Calculated properties

Within RPBE at r2SCAN's lattice, a native oxygen interstitial in alpha-quartz SiO2 (charge state -1, C1 symmetry) is found to have a smallest bond length r(O–Si) at the defect centre of 1.719 Å.